First-principles data

Q: What does r²SCAN+rVV10 give for hydroxylated monoclinic ZrO2(-111) with 4.5 μ-OH per nm², after adsorbing 0.8 HCl/nm² (1.33 nm² supercell) (remark: a rebuilt layer, which a real surface needn't reach)?
A: The initial mean Bader charge of surface O later bonded to 1 added H is -1.26 e and the mean net atomic charge (Bader) after modification, surface O with 1 added H neighbors is -1.25 e.

Q: What does HSE06 hybrid DFT give for a substitutional Os impurity at the Si site in β-silicon nitride (charge +1, spin 1/2, about Cs symmetry, nucleus: Os with 4 N at 1.84 to 1.96 Å, part of the defect and with the most spin) (remark: transition-metal guests' couplings missed their lab check; much of the isotropic part may be the PAW potential's error; the PAW potential made test molecules' isotropic parts too large; the orbital term is left out, and may be large; the isotropic part lacks core polarization; in a test radical the isotropic part was over 25% off the all-electron value)?
A: The isotropic hyperfine parameter a of ¹⁸⁹Os is -273 MHz.